MgZnCl₄ (space group C2/m); PET-OMat-S+D3(BJ) (machine-learned potential); bulk modulus: 24 GPa
Mg₂CdZnO₄ (space group Amm2); PBE; bulk modulus: 102 GPa
Cd₂Zn₃Se₂Te₃ (space group R3m); Stillinger-Weber (force field); bulk modulus: 55 GPa
Li₄MnFe₃As₄O₁₆ (space group Pm); CHGNet 0.3.0 (machine-learned potential) (remark: not the ground state); bulk modulus: 62 GPa
Ba₂NbRuO₆ (space group Fm3̄m); PBE; bulk modulus: 165 GPa
YScInN3 (space group P3m1); PET-OMAD-S+D3(BJ) (machine-learned potential); bulk modulus: 187 GPa
Bi₄Sb₄S₆Te₅Se (space group Pm); PET-OMat-S+D3(BJ) (machine-learned potential); bulk modulus: 31 GPa
rock-salt lead(II) selenide (space group Fm3̄m); GFN1-xTB (tight binding); bulk modulus: 97 GPa; vs experiment: bulk modulus = 48.5 GPa
CuAgAl₂Se₄ (space group I4̄); PET-MAD-S 1.6+D3(BJ) (machine-learned potential); bulk modulus: 64 GPa
Pb₂SSe (space group Cm); PBE; bulk modulus: 28 GPa
TaSiC2 (space group P63mc); PBEsol; bulk modulus: 210 GPa
ScGaY₂N₄ (space group Pm); PBEsol; bulk modulus: 124 GPa
TiNiSi (space group F4̄3m); MACE-MPA-0 (machine-learned potential); bulk modulus: 142 GPa
SiC₃ (space group P4̄m2); GFN1-xTB (tight binding); bulk modulus: 314 GPa
H₂Zn₄AsPO₁₀ (space group P1); MACE-MPA-0 (machine-learned potential); bulk modulus: 55 GPa
Cd₄ZnSe₅ (space group Cm); PET-OMAD-S (machine-learned potential); bulk modulus: 53 GPa